Calculated properties

r2SCAN on r2SCAN+rVV10 geometries predicts that a C atom (in C7H18NSi, which has no bond to the surface; bonded to 3 H and Si; one of 3 alike) of reacted trimethyl(pyrrolidino)silane (turned into C7H18NSi (with H from the slab, with no bond to the surface)) on amorphous SiO2 with 4.1 OH per nm² (coverage 0.69 per nm²) (remark: one small patch, and a learned potential made the glass; the surface is metastable, as it has a lower form; other products may be lower) has a ground-state partial charge on C from Bader analysis of -0.81 e, a q_Bader(C) with the core hole (hole charge included) of -1.40 e, an adsorbate's uptake of Bader electrons in response to core ionisation (overstates the charge transfer) of 0.04 and a range of initial-state C 1s core-level shifts among like atoms (max − min) of 0.25 eV.
r2SCAN on r2SCAN+rVV10 geometries predicts that a C atom (bonded to 3 H and O; C-O 1.40 Å; one of 2 alike) of intact adsorbed Hf(OMe)4 on Mo(110) surface with a 1/2 ML (2×1) oxygen overlayer in threefold sites (coverage 0.89 per nm²) has a ground-state partial charge on C from Bader analysis of 0.55 e.